Calculated properties

bare molybdenum(110), reaction HfI4 → HfI3* + I*, in-plane cell area 1.12 nm², pressure of the gas 10 Pa by transition-state theory on r2SCAN+rVV10 (remark: this method missed its lab check on sticking probabilities; no saddle was found; the path is probably at a poor site; the product can fall back, so it assumes a further step that takes 1 s) => log10 of the net rate per site in s⁻¹, ignoring competing reactions (150 °C) -4.0, log10 of the net rate per site in s⁻¹, ignoring competing reactions (250 °C) -3.3, log10 of the net rate per site in s⁻¹, ignoring competing reactions (350 °C) -2.7, log10 of the net rate per site in s⁻¹, ignoring competing reactions (450 °C) -2.4
bare tungsten(110), reaction HfI4 → HfI3* + I* at a full inhibitor layer of butylphosphonic acid (bound by BuPO3H2 → PC4H10O3* + ½ H2; 5.4 per nm²), in-plane cell area 1.48 nm², pressure of the gas 10 Pa by transition-state theory on rev-vdW-DF2//r2SCAN+rVV10 (remark: not checked against measurements; from a constrained structure, not a true saddle; the final products' energy is unknown; with estimated vibrations) => log10 of the net rate per site in s⁻¹, ignoring competing reactions (150 °C) -95.6, log10 of the net rate per site in s⁻¹, ignoring competing reactions (250 °C) -77.7, log10 of the net rate per site in s⁻¹, ignoring competing reactions (350 °C) -65.5
bare Ru(0001), reaction Hf(NMe2)4 → Hf(NMe2)3* + NMe2* (Hf(NMe2)4 = tetrakis(dimethylamido)hafnium) at a full inhibitor layer of N,N-dimethylaniline (bound by PhNMe2 → C8H10N* + ½ H2; 1.9 per nm²), 1.57 nm² cell, gas at 10 Pa by transition-state theory on rev-vdW-DF2//r2SCAN+rVV10 (remark: not checked against measurements; from a constrained structure, not a true saddle; the inhibitors move aside, over an unknown barrier; the product can fall back, so it assumes a further step that takes 1 s; with estimated vibrations) => log10 of the net rate per site in s⁻¹, ignoring competing reactions (150 °C) -24.3, log10 of the net rate per site in s⁻¹, ignoring competing reactions (250 °C) -23.2, log10 of the net rate per site in s⁻¹, ignoring competing reactions (350 °C) -22.7
amorphous SiO₂ with 4.1 OH/nm², reaction O-[C4H12NSi]* + Hf(MeCp)2Me(OMe) → O-Hf(MeCp)2(OMe)* + [C4H12NSi]Me (Hf(MeCp)2Me(OMe) = methoxo(methyl)bis(methylcyclopentadienyl)hafnium) at a full inhibitor layer of bis(dimethylamino)dimethylsilane (bound by SiMe2(NMe2)2 + H* → SiC4H12N* + C2H7N; 2.1 per nm²), in-plane cell area 1.45 nm², pressure of the gas 10 Pa by transition-state theory on r2SCAN+rVV10 (remark: not checked against measurements; a higher saddle may lie on the way; an unconfirmed saddle; one patch of a glass that a learned potential made; the slab has a lower form; with estimated vibrations) => log10 of the net rate per site in s⁻¹, ignoring competing reactions (150 °C) -26.0, log10 of the net rate per site in s⁻¹, ignoring competing reactions (250 °C) -21.5, log10 of the net rate per site in s⁻¹, ignoring competing reactions (350 °C) -18.4
bare copper(111), reaction SiH2I2 → SiHI2* + H* at a full inhibitor layer of butanethiol (bound by BuSH → C4H9S* + ½ H2; 6.1 per nm²), in-plane cell area 1.48 nm², pressure of the gas 10 Pa by transition-state theory on optB88-vdW//r2SCAN+rVV10 (remark: not checked against measurements; a higher saddle may lie on the way; an unconfirmed saddle; assumes that the H is carried off; other bonds change too; the inhibitors move aside, over an unknown barrier; with estimated vibrations) => log10 of the net rate per site in s⁻¹, ignoring competing reactions (250 °C) -21.6, log10 of the net rate per site in s⁻¹, ignoring competing reactions (400 °C) -16.5, log10 of the net rate per site in s⁻¹, ignoring competing reactions (550 °C) -13.3
amorphous Al₂O₃ with 7.2 OH/nm², reaction O-H* + Ru(EtCp)2 → O-Ru(EtCp)* + EtCpH (Ru(EtCp)2 = bis(ethylcyclopentadienyl)ruthenium) at a full inhibitor layer of bis(dimethylamino)dimethylsilane (bound by SiMe2(NMe2)2 + H* → SiC4H12N* + C2H7N; 1.8 per nm²), less one molecule per cell,, in-plane cell area 1.11 nm², pressure of the gas 10 Pa by transition-state theory on optB88-vdW//r2SCAN+rVV10 (remark: not checked against measurements; an unconfirmed saddle; one patch of a glass that a learned potential made; the slab has a lower form; with estimated vibrations) => log10 of the net rate per site in s⁻¹, ignoring competing reactions (150 °C) -11.3, log10 of the net rate per site in s⁻¹, ignoring competing reactions (250 °C) -7.0, log10 of the net rate per site in s⁻¹, ignoring competing reactions (350 °C) -5.8
amorphous HfO₂ with 6.7 OH/nm², reaction SiMe3(NEt2) → SiMe3* + NEt2* (SiMe3(NEt2) = (diethylamino)trimethylsilane), in-plane cell area 1.19 nm², pressure of the gas 10 Pa by transition-state theory on HSE06-D3(BJ)//r2SCAN+rVV10 (remark: r2SCAN+rVV10 missed its lab check on sticking probabilities; a product has no bond to the surface, and might desorb; one patch of a glass that a learned potential made; the product can fall back, so it assumes a further step that takes 1 s; with estimated vibrations) => log10 of the net rate per site in s⁻¹, ignoring competing reactions (150 °C) -10.4, log10 of the net rate per site in s⁻¹, ignoring competing reactions (250 °C) -10.9, log10 of the net rate per site in s⁻¹, ignoring competing reactions (350 °C) -11.9, log10 of the net rate per site in s⁻¹, ignoring competing reactions (450 °C) -12.7
amorphous Si3N4 with 4.3 NH2 and 4.3 NH per nm², reaction [C2F3O2]* + MoO2Cl2 → Cl* + [C2F3O2]MoO2Cl at a full inhibitor layer of CF3COOH (bound by CF3COOH + NH2* → C2O2F3* + NH3; 3.4 per nm²), less one molecule per cell,, 1.16 nm² cell, gas at 10 Pa by transition-state theory on rev-vdW-DF2//r2SCAN+rVV10 (remark: not checked against measurements; its edge-sharing tetrahedra may be unusually reactive; one patch of a glass that a learned potential made; the slab has a lower form; with estimated vibrations) => log10 of the net rate per site in s⁻¹, ignoring competing reactions (250 °C) -12.1, log10 of the net rate per site in s⁻¹, ignoring competing reactions (400 °C) -9.6, log10 of the net rate per site in s⁻¹, ignoring competing reactions (550 °C) -8.0
bare TiN(100), reaction [CH3O]* + Mo(NtBu)2(NMe2)2 → NMe2* + [CH3O]Mo(NtBu)2(NMe2) (Mo(NtBu)2(NMe2)2 = bis(tert-butylimido)bis(dimethylamido)molybdenum) at a full inhibitor layer of trimethoxy(propyl)silane (bound by Si(nPr)(OMe)3 → SiC5H13O2* + CH3O*; 1.7 per nm²), 1.78 nm² cell, gas at 10 Pa by transition-state theory on optB88-vdW//r2SCAN+rVV10 (remark: not checked against measurements; a higher saddle may lie on the way; an unconfirmed saddle; its electronic state is in doubt; with estimated vibrations) => log10 of the net rate per site in s⁻¹, ignoring competing reactions (150 °C) -18.5, log10 of the net rate per site in s⁻¹, ignoring competing reactions (250 °C) -16.4, log10 of the net rate per site in s⁻¹, ignoring competing reactions (350 °C) -14.9